First-principles data

DFT (PBEsol) predicts that Si3Ge5 in Pm, #6 (-1% equibiaxial strain in (010)) has a longest Si–neighbour distance in the first coordination sphere of 2.412 Å and a strain perpendicular to the (010) plane of 0.523 %. PBE+D3(BJ) gives IrPtS2Te2 in Cm, #8 (+1.5% biaxial strain parallel to (001), zero out-of-plane strain) an electronic density of states near the Fermi level (within about 0.2 eV) of 0.294 states/eV per atom, a strain energy E_s of 4.948 meV atom⁻¹ and an average in-plane normal stress (+ tensile, − compressive) of 2.582 GPa. DFT (PBE) predicts that Al2PAs in R-3m, #166 (+2% biaxial strain parallel to (0001), zero out-of-plane strain) has an average nearest-neighbor distance of 2.603 Å, a shortest P nearest-neighbour distance of 2.578 Å and a longest P–neighbour distance in the first coordination sphere of 2.578 Å. SevenNet-0 (machine-learned potential) gives Hg2SSe in P3m1, #156 (-3% equibiaxial strain in (0001)) (remark: without LO-TO splitting) a highest Γ-point phonon frequency of 236 cm-1. BLYP gives MnB2 in P6/mmm, #191 (remark: not the ground state) a lowest zone-center optical phonon frequency (negative if imaginary) of 328.8 cm-1. WC gives zinc-blende VN an electronic density of states near the Fermi level (within about 0.2 eV) of 1.076 states/eV per atom, a mean magnitude of the group velocity on the Fermi surface of 2.347 10⁵ m/s and a relative energy (rocksalt phase = 0) of 193.0 meV atom⁻¹. PET-OMat-S (machine-learned potential) predicts that Zr5HfCN5 in P3m1 (+3% uniaxial strain along [1-100]) has a V/N of 12.4 Å3/atom. MACE-MPA-0 (machine-learned potential) predicts that FeCoB2 in Pmn21 (+1.2% shear strain between [001] and [100]) has a strain energy E_s of 0.736 meV atom⁻¹ and a shear stress σ_s of 2.547 GPa.